First-principles data

Calculations on LiCdSBr (space group P3m1, No. 156) with PET-OMat-S (machine-learned potential) yield a K_0 of 32 GPa.

Calculations on CaLaAg₂As₂ (space group P3̄m1, No. 164) with PET-OMat-S (machine-learned potential) yield a K_0 of 58 GPa.

Calculations on Hf6CNO (space group P312) with PBEsol yield a K_0 of 183 GPa.

Calculations on HfRhPtPd (space group Pmmm) with SevenNet-l3i5 (machine-learned potential) yield a K_0 of 207 GPa.

With LDA, we obtain for MgPd2Al (space group Fm-3m) a K_0 of 150 GPa.

Calculations on BaSrAu2Si4P6 (space group Pm) with SevenNet-0 (machine-learned potential) yield a K_0 of 32 GPa.

Calculations on GaAl₆P₇ (space group R3m, No. 160) with PBEsol yield a K_0 of 87 GPa.

Calculations on MnPtNi₂ (space group P4/mmm, No. 123) with SevenNet-0 (machine-learned potential) yield a K_0 of 128 GPa.

With HSE06, we obtain for YRhCoP2 (space group I-4m2) (remark: not the ground state) a K_0 of 155 GPa.

With MACE-MPA-0 (machine-learned potential), we obtain for Mo₄AlC₂As (space group P6̄m2, No. 187) a K_0 of 188 GPa.

With PET-OMat-S (machine-learned potential), we obtain for ordered Na₂Se₀.₂₅S₀.₇₅ (space group Pm3̄m, No. 221) a K_0 of 23 GPa.

With PBEsol, we obtain for ReFePt (space group P3m1) (remark: not the ground state) a K_0 of 247 GPa.

With PBEsol, we obtain for Zr₄Bi₃AsSe₄ (space group Cm, No. 8) a K_0 of 83 GPa.

With PET-OMAD-S (machine-learned potential), we obtain for ZrPdSn (space group P6₃mc, No. 186) a K_0 of 113 GPa.

Calculations on Ti₂ZnSn (space group P4/mmm, No. 123) with PET-MAD-S 1.6 (machine-learned potential) yield a K_0 of 109 GPa.

Calculations on Pd₃PtAg₂S₆ (space group P3̄m1, No. 164) with PBEsol yield a K_0 of 73 GPa.

Calculations on Y₂AgSi (space group Amm2, No. 38) with HSE06 yield a K_0 of 76 GPa.

Calculations on FePd₅ (space group P6̄2m, No. 189) with PBEsol yield a K_0 of 201 GPa.

With rVV10, we obtain for HfTa₂S₄Se₂ (space group P3̄m1, No. 164) a K_0 of 43 GPa.

With PBEsol, we obtain for TaRh (space group P4/nmm) a K_0 of 235 GPa.

Calculations on RbCd₄P₂As (space group P4/mmm, No. 123) with PBEsol yield a K_0 of 31 GPa.

With PET-OMAD-S (machine-learned potential), we obtain for Lu₂PtPd (space group Fm3̄m, No. 225) a K_0 of 118 GPa.

With MACE-MPA-0 (machine-learned potential), we obtain for IrWO₄ (space group I4₁md, No. 109) a K_0 of 233 GPa.

With r²SCAN, we obtain for Ga₂AlAsSb₂ (space group I4̄m2, No. 119) a K_0 of 65 GPa.